{"formula": "La2Sc", "sg": "R32", "case": "(10-10) surface, 5.3 Å film", "xc": "BEEF-vdW", "vacuum work function [eV]": 3.21}